When Ga₅N₂As₃ in Imm2 is calculated with HSE06 (remark: doubtful: it includes the strain energy of another functional's geometry), the formation energy from the elements is -0.26 eV per atom.